DFT results

Within r²SCAN+U, Bi3FeO6 (space group Cmc21) is found to have a total magnetic moment per atom of 0.00 μ_B/atom. Al2Ti2O7 (space group P1) was studied in r2SCAN, where its total magnetic moment per atom equals 0.00 μ_B/atom. Tl2O3 (space group Ia-3, cubic) was studied in r2SCAN, where its total magnetic moment per atom equals 0.00 μ_B/atom. ordered In0.4Ga0.6N (space group Cmc21, orthorhombic) was studied in r2SCAN, where its total magnetic moment per atom equals 0.00 μ_B/atom. Within r2SCAN, LaMnN2 (space group C2, monoclinic) is found to have a total magnetic moment per atom of 0.00 μ_B/atom. K4MnFe3O8 (space group P-4, tetragonal) was studied in HSE06, where its total magnetic moment per atom equals 0.06 μ_B/atom. Within r2SCAN, ZrGe7 (space group P2/c) is found to have a total magnetic moment per atom of 0.00 μ_B/atom. Within r2SCAN, Fe3Ni8 (space group C2/m, monoclinic) is found to have a total magnetic moment per atom of 1.31 μ_B/atom.